Calculations on a Zn atom (bonded to 4 O; 2.97 Å from the defect) at an O vacancy (charge +2; the missing O was bonded to 1 In and 2 Zn; nearest metals In at 2.2 Å, Zn at 2.7 Å, Zn at 2.8 Å, Zn at 2.8 Å and Zn at 3.0 Å) in amorphous In-Ga-Zn oxide (In:Ga:Zn = 5:1:6) with r2SCAN (remark: not checked against measurements; a learned potential made the glass; includes a lasting rearrangement of the glass; without the cell's charged background, about 0.2 eV higher per unit of positive charge; with the core hole its sign may differ) yield a Zn 1s BE shift (initial state only) vs. mean Zn BE of the defect-free film of 0.01 eV and a Zn 1s binding energy shift without final-state effects, relative to the same atom in the absence of the defect of -0.27 eV.

With r2SCAN, we obtain for an In atom (bonded to 5 O and 1 H; to 6 O without the defect; 1.99 Å from the defect) at an O vacancy holding two H (charge +2; as one H on metal and a hydroxyl; the missing O was bonded to 2 In, 1 Ga and 1 Zn; nearest metals Zn at 2.0 Å, In at 2.2 Å, In at 2.3 Å, Ga at 2.5 Å and In at 3.4 Å) in amorphous indium gallium zinc oxide with an atomic ratio of In:Ga:Zn = 1:2:1 (remark: not checked against measurements; a learned potential made the glass; without the cell's charged background, about 0.2 eV higher per unit of positive charge; with the core hole its sign may differ) an In 1s BE shift (initial state only) vs. mean In BE of the defect-free film of 0.08 eV and an In 1s binding energy shift without final-state effects, relative to the same atom in the absence of the defect of 0.36 eV.